Compound & Symmetry & Case & Functional & Remark & Result \\
\hline
H:Si(001)-2×1 with one Sb atom paired with the first atom in its dimer & - & reaction H* + H* → H2(g) (recombinative desorption) at neighbouring atoms of two dimers in one row (Si-H and Si-H), no H on Sb, 2.36 nm² cell & transition-state theory on HSE06-D3(BJ)//r²SCAN+rVV10 & r2SCAN+rVV10 missed its lab check on barriers & base-10 logarithm of the barrier-crossing rate constant in s⁻¹ at 400 °C -3.0; base-10 logarithm of the barrier-crossing rate constant in s⁻¹ at 600 °C 0.9; base-10 logarithm of the barrier-crossing rate constant in s⁻¹ at 800 °C 3.4; base-10 logarithm of the barrier-crossing rate constant in s⁻¹ at 1000 °C 5.1 \\
non-crystalline In–Ga–Zn oxide with [In]:[Ga]:[Zn] = 2:2:1 & - & O atom (bonded to 3 In and 1 Ga at 1.87 to 2.25 Å), defect-free, quenched sample 1 & r²SCAN with semicore states & such values missed their lab check; a learned potential made the glass & electric quadrupole coupling constant C_Q of the O-17 nucleus -2.61 MHz \\
non-crystalline In–Ga–Zn oxide with [In]:[Ga]:[Zn] = 2:1:1 & - & Zn atom (bonded to 3 O; 3.89 Å from the defect) at an O vacancy (charge 0; the missing O was bonded to 1 In, 1 Ga and 1 Zn; nearest metals Ga at 1.5 Å, In at 1.9 Å, Zn at 2.5 Å, Ga at 3.4 Å and Zn at 3.5 Å) & LAK on r²SCAN geometries & such values missed their lab check; a learned potential made the glass & ⁶⁷Zn quadrupole coupling constant (C_Q) 52.3 MHz \\
one silver atom incorporated on the ruthenium sublattice of RuAl at 4.3 Å below the aluminum-terminated (100) face & - & - & rev-vdW-DF2 & this method missed its lab check on pure metals & substitutional energy of Ag at the Ru site (μ_Ag and μ_Ru from the pure solids) 0.49 eV \\
monoclinic ZrO₂ & No. 14 & substitutional Mg on the Zr site, charge -1, spin 1/2, about C1 symmetry, nucleus: Zr with 7 O at 2.03 to 2.25 Å, 2.2 Å from the atom with the most spin & HSE06 & this charge is never the stable one; the isotropic part is numerically unsure by about 3 MHz; the isotropic part lacks core polarization & ⁹¹Zr isotropic hyperfine coupling constant 12.0 MHz \\
α-Al₂O₃ & No. 167 & substitutional Ba on the Al site, charge -1, Ba relaxed off the site, no free-carrier scattering, 1e20 defects/cm³ & PBEsol (partly with r²SCAN force constants) + T-matrix and Boltzmann transport & the same calculation in r2SCAN missed its lab check on dopants that give free carriers; the defect's scattering is probably a little low & average rate of phonon scattering by defects at 2 THz 3.4 ns⁻¹; average rate of phonon scattering by defects at 3 THz 46 ns⁻¹; average rate of phonon scattering by defects at 4 THz 410 ns⁻¹; average rate of phonon scattering by defects at 6 THz 150 ns⁻¹; average rate of phonon scattering by defects at 8 THz 180 ns⁻¹; average rate of phonon scattering by defects at 12 THz 260 ns⁻¹ \\
GaN & - & Ni at an interstitial site, charge +2, spin 1, about C3v symmetry, nucleus: Ga with 4 N at 1.94 to 1.99 Å, 3.79 Å from the atom with the most spin, mean of 3 alike & HSE06 & - & ⁶⁹Ga quadrupole coupling constant 10.3 MHz; quadrupole asymmetry parameter 0.32; atomic spin population (Voronoi partitioning) 0.002 electrons; local p-channel spin population (PAW-sphere projection) 0.001 electrons; d-orbital spin population in the atom's PAW sphere 0.001 electrons \\
MoSi₂ & No. 139 & Mo diffusion via vacancies, self-diffusion, rich limits set by the pure elements or spontaneous vacancies, ignoring other compounds & r2SCAN & this method missed its lab check; may not be converged with the cell's size; a structure wasn't relaxed in its final electronic state; diffusion in real samples may be far faster & Mo-rich activation energy for diffusion via equilibrium vacancies 10.47 eV; Si-rich activation energy for diffusion via equilibrium vacancies 9.06 eV \\
H-covered Si(001)-2×1 & - & reaction H* + H* → H2(g) (recombinative desorption) with one atom from each of two neighbouring top atoms that aren't dimerised (GeH-H and GeH-H), 2.36 nm² cell & rev-vdW-DF2//r²SCAN+rVV10 & r2SCAN+rVV10 missed its lab check on barriers; a lower path may exist & activation energy 2.00 eV; reverse barrier height with respect to the products in their adsorbed state 2.17 eV \\
tetragonal P42/nmc ZrO₂ co-doped with Al on 12.5% of cation sites and F on 6.25% of anion sites & - & stress-free, one quasi-random Zr28Al4O60F4 cell & PBEsol & the same calculation in r2SCAN+rVV10 missed its lab check; the polar phase is strongly distorted; a more distorted form of the stress-free polar phase is lower & relative energy with respect to the ferroelectric Pca2_1 phase -28.9 meV per formula unit \\
MgSiO₃ (amorphous) & - & reaction Mg-O + HF → Mg-F + H-O of one molecule with one Mg-O bond, at one 3.05 Å bond picked as typical, with the attacked Mg bonded to 5 O, and the leaving O to 2 Si at angles of 77° and 149° to the bond & r²SCAN on r²SCAN+rVV10 geometries & barely checked against measurements; a learned potential made the glass; other bonds change too; probably about 0.2 eV too low, to judge by coupled cluster on molecules; the search is unsure in glasses with a metal; the attacked bond doesn't fully break; counted from a lower form of the glass & energy of the activated complex relative to the free gas and the bare glass 0.59 eV \\
O-vacancy defect with H and F added, near the a-Al₂O₃/a-InGaZnO₄ heterointerface & - & 0.7 Å into the amorphous InGaZnO4 from interface 2 & TASK & one site in one model; one charge is only metastable; an unsure charge correction; the same calculation in HSE06 missed its lab check & trap energy E_T − E_V for the +2/+1 transition, with respect to the a-InGaZnO₄ valence band 5.08 eV \\
amorphous InGaZnO4 of low density (5.53 g/cm³) & - & O atom (bonded to 1 In, 1 Ga and 1 Zn; 2.49 Å from the defect) at an O vacancy holding two H (charge 0; as two H on metals; the missing O was bonded to 1 Ga and 2 Zn; nearest metals Zn at 1.7 Å, Ga at 2.2 Å, Zn at 2.6 Å, Zn at 3.3 Å and Ga at 3.7 Å) & HSE06 on r²SCAN geometries & such values missed their lab check; a learned potential made the glass; includes a lasting rearrangement of the glass & electric quadrupole coupling constant C_Q of the O-17 nucleus 5.75 MHz \\
Zr₅AlPb₃ & No. 193 & r2SCAN structure & HSE06 + Boltzmann transport with a constant mean free path & the same calculation in r2SCAN missed its lab check; the mean Hall coefficient's sign depends on the scattering that is assumed; so anisotropic that a polycrystal's value can lie far from the mean & low-field ordinary Hall constant at 295 K for a field applied along the a direction (positive if hole-like) -2.30 ×10⁻¹⁰ m³/C; low-field ordinary R_H (295 K, H ∥ c) -1.64 ×10⁻¹⁰ m³/C; orientation-averaged normal Hall coefficient at 295 K (low field, negative for n-type conduction) -2.08 ×10⁻¹⁰ m³/C \\
low quartz (SiO₂) & - & substitutional Mg on the Si site, charge -1, spin 1/2, about C1 symmetry, nucleus: O with 1 Si at 1.57 Å and 1 Mg at 1.88 Å, 2.76 Å from the atom with the most spin & HSE06 & HSE06, which gave the structure, may spread the hole too far & isotropic hyperfine parameter a for ¹⁷O -22.4 MHz; axial component of the ¹⁷O hyperfine tensor, (A∥ − A_iso)/2 -26.2 MHz; ¹⁷O quadrupole coupling constant 2.96 MHz; quadrupole asymmetry parameter 0.76; atomic spin population (Voronoi partitioning) 0.162 electrons; s-orbital spin population in the atom's PAW sphere 0.004 electrons \\
wurtzite CdSe & No. 186 & substitutional B on the Cd site & r²SCAN+rVV10 with HSE06 band edges & this method missed its lab check & most positive thermodynamically stable charge state 1 e; lowest thermodynamically stable charge state 0.00 e \\